When the B(i)^{0} defect in Zr6BI12 (R-3) (supercell size: 38 atoms) is calculated with r²SCAN, the N(E) within ~0.4 eV of E_F is 0.305 states/eV per atom.